## CoRhAl4(11-20) (R-3m), 8.1 Å film
PBE results
work function: 4.46 eV

## IrPdSi2(100) (Pmn2_1), 5.2 Å film
PBEsol results
work function: 4.88 eV

## Ti3SnS8 (P-3m1), 2D sheet, 1 layer
PBE+rVV10L results
work function: 6.04 eV

## ScInNb2S4Se4 (Cm), 2D sheet, 2 layers
r²SCAN+rVV10 results
work function: 5.70 eV

## MgPt2Al(001) (P2_1), 14.9 Å film
rev-vdW-DF2 results
work function: 4.28 eV

## NiCu5, (010) film, about 11 Å thick
PW91 results
work function: 4.67 eV

## TaWMoSi6 (Fmm2), (100) surface, 9.1 Å film
PBEsol results
work function: 4.30 eV

## Nb4CN(010) (P2_1/m), 6.2 Å film
r²SCAN+rVV10 results
work function: 3.54 eV

## PtSeTe (P3m1), (11-20) surface, 7.8 Å film
PBEsol results
work function: 5.05 eV

## Co3Se4, (001) film, about 11 Å thick, with S for the outermost Se
LDA results
work function: 5.52 eV

## Fe2Ni (Cmme), (110) surface, 4.6 Å film
LDA results
remark: doubtful: the cells may differ in a second way, such as a distortion that only some of them made, so their differences needn't come from the stated change
work function: 4.55 eV

## orthorhombic palladium monosilicide(001), 9.1 Å film
PBE results
work function: 4.59 eV

## niobium disulfide(101) (P4_2/mnm), 8.7 Å film
PBEsol results
work function: 5.32 eV

## GeSi3C3Sn(11-20) (R3m), 5.0 Å film
PBE results
work function: 4.43 eV

## TiSi (Cmmm), (010) surface, 16.4 Å film
PBE results
work function: 3.58 eV

## Pt2GeSi, (100) thin film, about 7 Å thick (on the ordered crystal's own axes)
LDA results
work function: 5.07 eV